Crystal	Symmetry	Theory	Remark	Formation energy [eV/atom]
rhombohedral ordered In$_{0.8}$Al$_{0.2}$As$_{0.4}$Sb$_{0.6}$	R3m	GGA-PBEsol	-	-0.13
Nb4PtZn	C2/m	GGA-PBEsol	-	-0.12
tetragonal ordered Cd$_{0.2}$Zn$_{0.8}$Te	I-4m2	r²SCAN	doubtful: it includes the strain energy of another functional's geometry	-0.55
rhombohedral B$_{6}$AlP$_{7}$	R3m	GGA-PBE	-	-0.32
CuPt-ordered GaAs$_{0.5}$Sb$_{0.5}$	R3m	GGA-PBEsol	-	-0.18
tetragonal niobium molybdenum carbide NbMoC	P4/nmm	GGA-PBEsol	-	-0.44
tetragonal Ni$_{6}$InSn intermetallic	P4/mmm	revPBE	-	-0.05
orthorhombic ordered Hf$_{1.5}$Zr$_{0.5}$N	Amm2	SCAN	doubtful: it includes the strain energy of another functional's geometry	-1.39
trigonal Ga$_{2}$NP	P-3m1	PET-OMat-S (machine-learned potential)	-	0.31
CuPt-ordered In$_{0.5}$Ga$_{0.5}$As	R3m	GGA-PBEsol	-	-0.23
trigonal ordered GaSe$_{0.75}$S$_{0.25}$	P3m1	PET-MAD-S 1.6+D3(BJ) (machine-learned potential)	-	-0.72
hexagonal mercury zinc telluride HgZn$_{2}$Te$_{3}$	P6$_{3}$mc	MACE-MPA-0 (machine-learned potential)	-	-0.38
RbMg4ScAs4	P2/m	GGA-PBE	doubtful: it includes the strain energy of another functional's geometry	-0.67
tetragonal strontium aluminum hafnium oxide SrAl$_{2}$HfO$_{6}$	I-42m	MACE-MPA-0+D3(BJ) (machine-learned potential)	-	-3.27
trigonal Mg$_{3}$Si$_{2}$GeSb$_{6}$	P31m	GGA-PBEsol	-	0.11
monoclinic barium zinc oxide Ba$_{2}$ZnO$_{3}$	C2/c	GGA-PBE	-	-2.37
trigonal TaSi$_{3}$C$_{2}$Ge$_{2}$	P3m1	LDA	doubtful: it includes the strain energy of another functional's geometry	0.16
Ag4Cl3Br	P4/mmm	GGA-PBE	doubtful: it includes the strain energy of another functional's geometry	-0.29
tetragonal ordered Ba$_{0.5}$Ca$_{0.5}$SnO$_{3}$	P4/mmm	LDA	-	-2.60
orthorhombic indium gallium nitride In$_{2}$GaN$_{3}$	Cmc2$_{1}$	PET-OMat-S+D3(BJ) (machine-learned potential)	-	-0.23
HfWO5	Pmm2	GGA-PBE	-	-2.54
orthorhombic chromium gallium fluoride CrGaF$_{5}$	Immm	LAK	doubtful: it includes the strain energy of another functional's geometry	-2.95
trigonal Ge$_{2}$Sb$_{2}$Se$_{5}$	P-3m1	LDA	-	-0.23
monoclinic lithium lanthanum tantalum oxide LiLa$_{2}$TaO$_{6}$	P2$_{1}$/c	GGA-PBEsol	-	-3.23